{"compound": "Cr2Co", "space_group": "I4/mmm", "system": "Al substitutional on Co, 1 out of 9", "method": "PET-OMat-S (machine-learned potential)", "substitutional energy [eV]": 0.0}
{"compound": "Rb5CoTeO2", "space_group": "P4/mmm", "system": "Ca substituting for Rb (10-fold site), 1 in 20", "method": "r²SCAN+rVV10", "substitutional energy [eV]": 0.2}
{"compound": "Y4SiSb2", "space_group": "I-42d", "system": "Lu substitutional on Y, 1 out of 16", "method": "r²SCAN+D3(BJ)", "remark": "doubtful: it includes the strain energy of another functional's geometry", "substitutional energy [eV]": 0.3}
{"compound": "RaFAt", "space_group": "P4/nmm", "method": "r2SCAN meta-GGA", "remark": "doubtful", "orientationally averaged effective hole mass (harmonic average) [m_e]": 0.792}
{"compound": "MgLa2Si2", "space_group": "P4/mbm", "method": "DFT (PBEsol)", "unit-cell parameter a [Å]": 7.436, "length of lattice vector c [Å]": 4.431}
{"compound": "Cd2CuP2O8", "space_group": "P-1", "method": "r²SCAN+D3(BJ)-ATM", "total magnetic moment per atom [μ_B/atom]": 0.1}
{"compound": "V3WMn4", "space_group": "Pmmm", "system": "neutral Mn-on-vanadium antisite (14-fold site), 32-atom simulation cell", "method": "optB88-vdW", "density of states N(E) averaged over approximately E_F ± 0.4 eV [states/eV per atom]": 0.693, "spin polarisation near the Fermi level [%]": 10.17, "net spin magnetic moment per cell [μB]": 3.416, "maximum local spin moment [μB]": 2.688}
{"compound": "zirconium monosulfide", "space_group": "I41md", "system": "Bi substitutional on Zr, 1 out of 18", "method": "r2SCAN meta-GGA", "calculated energy separation between the highest filled and lowest empty states [eV]": 0.000}